DFT results

| Crystal | Theory | Shortest bond from adsorbate C to surface Ir [Å] | Longest C-C bond length within the adsorbate [Å] |
|---|---|---|---|
| c-C5H6 adsorbate on the (111) facet of Ir | rev-vdW-DF2 | 2.13 | 1.53 |